compound  symmetry  system  theory  remark  result
hydroxylated m-HfO2(-111) with 2.3 terminal and 2.3 bridging OH groups per nm²  -  loss peak (mostly the O-H stretch of hydrogen-bonded OH bonded to two Hf) in the infrared difference spectrum (after less before, reacting groups only, field normal to the surface, 20 cm-1 line width) of the step O-H* + O-HfCl3* → (O)2HfCl2* + HCl (earlier: HfCl4 binds at O-H and loses Cl as HCl), 1.3 nm² cell  r²SCAN+rVV10  such values missed their lab check in r2SCAN+rVV10; the product may have lower forms  harmonic wavenumber 3056 cm-1
SiO2 (amorphous, surface OH: 4.1 nm⁻²)  -  band of the O-H stretch of weakly hydrogen-bonded OH bonded to Si (one mode per cell) at the reacting site before the step O-H* + O-Hf(NEtMe)3* → (O)2Hf(NEtMe)2* + HNEtMe (earlier: Hf(NEtMe)4 binds at O-H and loses NEtMe as HNEtMe), 1.5 nm² cell  rev-vdW-DF2  such values missed their lab check in r2SCAN+rVV10; one small patch, and a learned potential made the glass  harmonic wavenumber 3595 cm-1
diamond cubic Si  Fd-3m  interstitial Fe next to interstitial H, charge +1, Cs symmetry, local vibrational mode: the highest of 2, mainly a stretch of Si-H  r2SCAN  -  harmonic wavenumber 1400 cm-1; harmonic wavenumber (64-site cell, one k-point) 1356 cm-1; harmonic wavenumber (D in place of the defect's H) 1003 cm-1; harmonic wavenumber (³⁰Si in place of ²⁸Si at a Si 1.64 Å from the defect's H) 1399 cm-1
surface-hydroxylated α-Al2O3(0001) with bridge-bonded OH at an areal density of 15.3 nm⁻²  -  band of the O-H stretch of OH bonded to two Al (the higher in wavenumber of 2 such; 3 modes per cell) at the reacting site before the step O-H* + SiCl4 → O-SiCl3* + HCl, 1.4 nm² cell  rev-vdW-DF2  such values missed their lab check in r2SCAN+rVV10  harmonic wavenumber (intensity-weighted mean) 3732 cm-1
alpha-GaN  -  N-site P complexed with Ga-site Ca, charge +1, C1 symmetry, local vibrational mode: the 3rd highest of 3, in a phonon gap  HSE06 at r²SCAN's lattice  its lab check passed, but had no case like this  harmonic wavenumber 445 cm-1
beta-Si3N4  -  Si-site C complexed with N-site C, charge 0, Cs symmetry, local vibrational mode: the highest of 3, in a phonon gap  RPBE at r²SCAN's lattice  its lab check passed, but had no case like this; may lie within the host's longitudinal optical band  harmonic wavenumber 789 cm-1
4H-SiC  P63mc  interstitial C, 4H polytype, charge 0, Cs symmetry, local vibrational mode: the 2nd highest of 4, an asymmetric Si-C-Si stretch  HSE06 at r²SCAN's lattice  the ground state's spin is unsure  harmonic wavenumber 1038 cm-1